First-principles data

Crystal, Case, Functional, Remark, Minimum energy thermochemically required for the reaction at 0 K [eV]
gas-phase dissociative electron attachment e⁻ + GeCl2(OtBu) → GeCl(OtBu) + Cl⁻, -, B2GP-PLYP-D3(BJ)//ωB97X-D3(BJ), not checked against measurements, -1.65
reaction TaHF4(g) + e⁻ → TaHF3(g) + F⁻(g), -, PBE0-D3(BJ)//ωB97X-D3(BJ), not checked against measurements, 2.72
gas-phase dissociative electron attachment e⁻ + SiCl3(acac) → SiCl2(acac)⁻ (rearranged) + Cl, acac: acetylacetonato, PBE0-D3(BJ)//ωB97X-D3(BJ), not checked against measurements, 1.81
gas-phase electron-impact dissociative ionization NiI2 + e⁻ → I⁺ + NiI + 2e⁻, -, r2SCAN-D4//ωB97X-D3(BJ), "not checked against measurements; includes a large, rough spin-orbit shift", 13.39
gas-phase dissociative electron attachment e⁻ + acac → CH3CCHC(O)CH3 + O⁻, parent molecule: the neutral radical of the acetylacetonato ligand, ωB97M-V//ωB97X-D3(BJ), not checked against measurements, 4.05
the gas-phase dissociative ionization e⁻ + ZrCl3(OSiH3) → ZrCl2(OSiH3) + Cl⁺ + 2 e⁻, -, ωB97M-V//ωB97X-D3(BJ), not checked against measurements, 17.95
the gas-phase dissociative ionization e⁻ + P(NH2)3 → P(NH2)2⁺ + NH2 + 2 e⁻, -, PBE0-D3(BJ)//ωB97X-D3(BJ), not checked against measurements, 9.49
reaction GeHF2(g) + e⁻ → GeF2(g) + H⁻(g), -, PBE0-D3(BJ)//ωB97X-D3(BJ), not checked against measurements, 0.45
gas-phase dissociative ionization e⁻ + SnCl3(OtBu) → SnCl2(OtBu) + Cl⁺ + 2 e⁻, -, ωB97M-V//ωB97X-D3(BJ), not checked against measurements, 16.61
the gas-phase dissociative ionization e⁻ + AlH(SH) → AlH⁺ + SH + 2 e⁻, -, r2SCAN-D4//ωB97X-D3(BJ), not checked against measurements, 10.94
the gas-phase dissociative ionization e⁻ + TaF → Ta + F⁺ + 2 e⁻, -, PBE0-D3(BJ)//ωB97X-D3(BJ), "not checked against measurements; includes a large, rough spin-orbit shift; an atom's spin-orbit lowering may be too small", 23.31
reaction WO2F2(g) + e⁻ → WO2F(g) + F⁻(g), -, ωB97M-V//ωB97X-D3(BJ), not checked against measurements, 2.69
the gas-phase dissociative electron attachment e⁻ + Mo(NtBu)(OH)2 → Mo(NtBu)(OH) + OH⁻, -, B2GP-PLYP-D3(BJ)//ωB97X-D3(BJ), not checked against measurements; a ground state's spin is unsure, 2.64
gas-phase electron-impact dissociative ionization BOBr + e⁻ → O⁺ + BBr + 2e⁻, -, ωB97M-V//ωB97X-D3(BJ), "not checked against measurements; unsure, as CCSD(T) disagrees", 22.09
reaction SnF4(CO)(g) + e⁻ → SnF3(CO)(g) + F⁻(g), -, ωB97M-V//ωB97X-D3(BJ), not checked against measurements, 1.30
the gas-phase ion-pair formation e⁻ + BaH → Ba⁺ + H⁻ + e⁻, -, PBE0-D3(BJ)//ωB97X-D3(BJ), not checked against measurements, 6.67